Compound & Space group & Method & Atomic volume [Å³/atom] \\
\hline
Mn-Fe-Pt-Co compound Mn$_4$FePtCo$_4$ & P4mm & r2SCAN & 12.1 \\